DFT results

Within SevenNet-l3i5 (machine-learned potential), TiSe (P6_3/mmc) (+1.2% biaxial strain in the (0001) plane) is found to have a softest optical mode frequency at q = 0 (negative if unstable) of 152.3 1/cm.